{"compound": "non-crystalline In–Ga–Zn oxide with [In]:[Ga]:[Zn] = 3:2:1", "system": "O atom (bonded to 3 In and 1 Ga; 2.88 Å from the defect) at an O vacancy holding one H (charge +1; as H on metal; the missing O was bonded to 1 In, 1 Ga and 1 Zn; nearest metals Ga at 1.8 Å, In at 2.1 Å, Zn at 2.3 Å, Ga at 3.1 Å and In at 3.7 Å)", "method": "r2SCAN", "remark": "not checked against measurements; a learned potential made the glass; without the cell's charged background, about 0.2 eV higher per unit of positive charge; with the core hole its sign may differ", "initial-state O 1s core-level shift (CLS) from the mean O binding energy in the defect-free film [eV]": 0.74, "O 1s binding energy shift without final-state effects, relative to the same atom in the absence of the defect [eV]": 0.20}
{"compound": "dissociation of adsorbed MoOI2 into MoI2* and O* on Si-terminated Mo5Si3(110)", "method": "harmonic transition-state theory on rev-vdW-DF2", "remark": "this method missed its lab check on barriers; the saddle has no imaginary mode on a rigid slab", "log10(kf/s⁻¹) at 200 °C": 9.3, "log10(kf/s⁻¹) at 300 °C": 9.9, "log10(kf/s⁻¹) at 400 °C": 10.4, "log₁₀(k_−1/s⁻¹), reverse step, per site with θ = 1 for each reacting adsorbate, T = 300 °C": 3.0}